DFT results

Q: What does r2SCAN+rVV10 give for BaLaSiN₃ in No. 64?
A: The total magnetic moment per atom is 0.00 μB/atom.